rhombohedral AlGeS2 (R-3m, No. 166)
functional: HISS
calculated electronic band gap: 0.00 eV

trigonal V2O (P-3m1, No. 164), with the lattice vectors of Ti2O
functional: HSE06 hybrid DFT
calculated electronic band gap: 0.00 eV

Ag2TeI4 (I4/m), +1.6% biaxial strain in the (100) plane
functional: HSE06 hybrid DFT
calculated electronic band gap: 2.46 eV

orthorhombic YPdAl2 (Cmcm, No. 63)
functional: vdW-DF-cx
calculated electronic band gap: 0.00 eV

monoclinic Nb4C2SeSTe2 (Cm, No. 8), +1.5% equibiaxial strain in (100)
functional: HSE06+D3(BJ)
calculated electronic band gap: 0.00 eV

tetragonal SrMgZn (P4/nmm, No. 129)
functional: rev-vdW-DF2
calculated electronic band gap: 0.00 eV

triclinic Mg5HgS2Se2Te2 (P1, No. 1)
functional: r²SCANh
calculated electronic band gap: 2.35 eV

rhombohedral Mg2Cd3SSe4 (R3m, No. 160), -1.5% equibiaxial strain in (0001)
functional: r²SCAN0
calculated electronic band gap: 2.94 eV

V2WRh (P4/mmm), on the lattice of Ti2WRh
functional: rSCAN
calculated electronic band gap: 0.00 eV

rhombohedral RbLi2SbBr6 (R-3, No. 148), -0.8% equibiaxial strain in (0001)
functional: HSE06 hybrid DFT
calculated electronic band gap: 3.71 eV

CaPd3Au2 (P6/mmm)
functional: DFT (PBEsol)
calculated electronic band gap: 0.00 eV

orthorhombic PtSi (Pnma), +4.5% shear strain between [010] and [100]
functional: r²SCAN+SOC
calculated electronic band gap: 0.00 eV
experiment: unstrained PtSi (B31, Pnma): band gap = 0 eV (a metal, no gap)